- ordered Mg0.2Zn0.8O (I-4, no. 82): DFT-PBEsol electron effective mass 0.19 m0
- Sn2TlPtBa (Imm2, no. 44): DFT (LDA) DOS within ~0.2 eV of EF 0.446 states/eV per atom
- Cu8VNb (Cmmm, no. 65): PET-OMat-S (machine-learned potential) (remark: without LO-TO splitting) ω_max(Γ) 284 cm⁻¹
- thallium bismuth ditelluride (TlBiTe2) (R3m, no. 160): DFT-r2SCAN (remark: without LO-TO splitting) ω_max(Γ) 118 cm⁻¹
- InTi3C (Cmmm, no. 65), at the lattice parameters of Ti3InN: DFT-HSE06 DOS within ~0.2 eV of EF 0.371 states/eV per atom
- tantalum monoboride (TaB) (Cmcm, no. 63), +1.6% biaxial strain parallel to (001), zero out-of-plane strain: DFT-HSE06 lowest zone-center optical phonon frequency (negative if imaginary) 154.7 cm⁻¹
- AuScTe2 (R3m, no. 160): AM05 DOS within ~0.2 eV of EF 0.156 states/eV per atom, mean Fermi velocity ⟨vF⟩ 3.204 10⁵ m/s
- BiBaO2Br (I4mm, no. 107), at the lattice parameters of BaBiO2I: DFT-r2SCAN static dielectric constant κ 24.7
- MgCa3 (Pm-3m, no. 221): DFT-PBEsol E_f -0.01 eV per atom
- H4SnP2F2 (C2/m, no. 12): rVV10 atomic volume 14.6 Å^3/atom
- GeSiO4 (Cmmm), +1.5% shear strain between [001] and [100]: DFT-r2SCAN lowest zone-center optical phonon frequency (negative if imaginary) 195.5 cm⁻¹, average lattice thermal conductivity at 300 K 54.83 W/(m K), isotropic average of the lattice thermal conductivity tensor at 300 K in the absence of isotopic disorder 57.57 W/(m K)
- CdBeGeS3O (P1, no. 1): r2SCAN+D3(BJ) calculated E_gap 2.28 eV
- SnCuNb2 (P4/mmm, no. 123): HSE12s atomic volume 17.1 Å^3/atom
- MgRuRhSi (F-43m): DFT-PBEsol atomic volume 13.0 Å^3/atom
- PbSi5C6 (C222, no. 21): DFT (LDA) E_f 0.09 eV per atom
- ordered CaS0.5Se0.5 (P4/mmm, no. 123), (001) plane strained biaxially by +0.75%: DFT-r2SCAN strain along the (001) plane normal -0.253 %